Computed values

When the band of the bend of CH bonded to two C and Hf (mixed with the C-C stretch of CH bonded to two C and Hf; the 2nd highest in wavenumber of 6 such; 3 modes per cell) at the reacting site after the step Si-H* + Hf(MeCp)2Me(OMe) → Si-Hf(MeCp)2(OMe)* + CH4 on Si(100)-(2×1) with the dangling bond of each dimer atom saturated by H (1.2 nm² cell) is calculated with GGA-PBEsol (remark: not checked against measurements; the product may have lower forms; rough, from few k-points), the IIR per cell (in-plane, x + y) is 7.8 km/mol.
When the band of the Si-O stretch of OH bonded to Hf and Si (one mode per cell) at the reacting site after the step O-H* + Hf(OEt)4 → O-Hf(OEt)3* + EtOH on α-cristobalite SiO2(101) with 4.9 single silanols per nm² (1.6 nm² cell) is calculated with GGA-PBEsol (remark: not checked against measurements; the product may have lower forms), the surface-normal component of the infrared intensity per cell is 90 km/mol.
When the band of the scissor of NH2 bonded to Si (one mode per cell) at the reacting site after the step N-H* + SiMe3(NMe2) → N-SiMe3* + HNMe2 on β-Si3N4(10-10) surface terminated with 4.5 NH2 and 4.5 NH per nm² (1.3 nm² cell) is calculated with r2SCAN+rVV10 (remark: not checked against measurements; the product may have lower forms), the surface-normal component of the infrared intensity per cell is 7.3 km/mol.
When the band of the symmetric Mo-C stretch of CH bonded to two C and Mo (mixed with the symmetric Mo-C stretch of CH bonded to two C and two Mo; one mode per cell) at the reacting site after the step C5H5* → C5H4* + H* (earlier: Cp is adsorbed alone) on bare Mo(110) (1.1 nm² cell) is calculated with rev-vdW-DF2 (remark: not checked against measurements; the product may have lower forms), the surface-normal component of the infrared intensity per cell is 1.1 km/mol.
We ran rev-vdW-DF2 on the band of the umbrella of CH3 bonded to N (mixed with the antisymmetric deformation of CH3 bonded to N; 7 modes per cell) at the reacting site after the step Ti(NMe2)4 → Ti(NMe2)3* + NMe2* on clean (111) surface of iridium (1.0 nm² cell) (remark: not checked against measurements; the product may have lower forms) and found that its surface-normal component of the infrared intensity per cell is 1.7 km/mol.
We ran GGA-PBEsol on the band of the bend of CH bonded to two C (mixed with the C-C stretch of CH bonded to two C; the 2nd highest in wavenumber of 9 such; one mode per cell) at the reacting site after the step OH* + aniline → NHPh* + H2O on OH-covered monoclinic HfO2(-111) (2.3 terminal OH nm⁻², 2.3 bridging OH nm⁻²) (1.3 nm² cell) (remark: not checked against measurements; the product may have lower forms) and found that its surface-normal component of the infrared intensity per cell is 1.5 km/mol.
We ran GGA-PBEsol on the band of the symmetric C-H stretch of CH3 bonded to N (2 modes per cell) at the reacting site before the step O-H* + O-SiMe2(NMe2)* → (O)2SiMe2* + HNMe2 (earlier: SiMe2(NMe2)2 binds at O-H and loses NMe2 as HNMe2) on InGaZnO4 (amorphous, surface OH: 6.9 nm⁻²) (1.2 nm² cell) (remark: not checked against measurements; one small patch, and a learned potential made the glass) and found that its surface-normal component of the infrared intensity per cell is 23 km/mol.
We ran GGA-PBEsol on the band of the bend of OH bonded to two Al (the 2nd highest in wavenumber of 3 such; one mode per cell) at the reacting site before the step O-H* + HfBr4 → O-HfBr3* + HBr on hydroxyl-covered (0001) face of alpha-Al2O3 with 15.3 bridged OH groups/nm² (1.4 nm² cell) (remark: not checked against measurements; less sure, as it couples to atoms that were held) and found that its surface-normal component of the infrared intensity per cell is 0.0 km/mol.
We ran r2SCAN+rVV10 on the band of the antisymmetric C-H stretch of CH3 bonded to two Ru (one mode per cell) at the reacting site after the step AlMe3 → AlMe2* + Me* on clean (0001) surface of ruthenium (1.0 nm² cell) (remark: not checked against measurements; the product may have lower forms) and found that its surface-normal component of the infrared intensity per cell is 0.1 km/mol.